- zinc-blende ZnSe in F-43m, Zn vacancy: r²SCAN with HSE06 band edges unpaired electrons (charge -1) 1, unpaired electrons (charge -2) 0.00
- Ir3Mg3Si8(111) in F-43m, top layer 3 Ir, then Si and, on the other side, top layer Mg, then 6 Si: DFT-r2SCAN mean surface energy 1.22 J/m², mean tensile surface stress averaged over directions 0.3 N/m
- Mg3(BO3)F3 in P63/m, Cl on O's site: r²SCAN with HSE06 band edges zero phonon line (hole capture at charge -1) 5.26 eV, relaxation energy (hole capture at charge -1) 2.23 eV, mean phonon energy (hole capture at charge -1) 100 meV, lower bound on the Huang Rhys factor (hole capture at charge -1) 22.2, classical barrier to nonradiative capture (hole capture at charge -1) 1.03 eV, emission peak if radiative (hole capture at charge -1) 3.03 eV
- C3H3InO6 (indium formate) in P63, O vacancy, 6c site (0.15, 0.54, 0.93), in equilibrium with the host's decomposition products: r²SCAN+rVV10 with HSE06 band edges (remark: further charges may be stable) formation energy with Fermi level at valence band top (charge +2) -2.51 eV, formation energy with Fermi level at valence band top (charge +1) 0.26 eV, formation energy with Fermi level at valence band top (charge 0) 2.28 eV
- SSc2Si(001) in Cmcm, top layer SSc2Si, then SSc2Si: DFT-r2SCAN outer atoms move out from slab middle (Si) 0.11 Å, outer atoms move out from slab middle (S) 0.04 Å
- B-tantala(001), top layer O, then O: DFT-r2SCAN outer atoms move out from slab middle (O) 0.09 Å
- CoFeRh4S8 in F-43m, neutral S vacancy, Wyckoff position 16e at (0.39, 0.39, 0.39), S-rich limit: DFT-r2SCAN unrelaxed formation energy 3.07 eV, change of net moment 0.0 μB
- CeHf3O8 in P-1, N on O's site, site 2i at 0.01 0.48 0.12: r²SCAN with HSE06 band edges unpaired electrons (charge +3) 0.00, unpaired electrons (charge +2) 1, unpaired electrons (charge +1) 0.00, unpaired electrons (charge -1) 0.00
- SrCoGe2O6 in C2/c, (110) surface, ending in O over CoO: r²SCAN+U outer atoms move out from slab middle (O) 0.00 Å
- AuSbTe(110) in C2/c, top layer AuTe, then Sb: r²SCAN+rVV10 surface energy 0.4 J/m²
- wurtzite beryllium telluride, Te-site O, defect formation energy minimized over growth conditions: r²SCAN with HSE06 band edges formation energy with Fermi level in mid gap 2.91 eV
- BN, Ca migration by the interstitial mechanism, zinc-blende, charge +2: RPA+ on HSE06's orbitals (remark: In r2SCAN a form with the displaced host atom further from the guest, or the host further rearranged, lies up to 0.3 eV below the lowest compact form; this method missed its lab check) migration barrier (in all three dimensions) 2.09 eV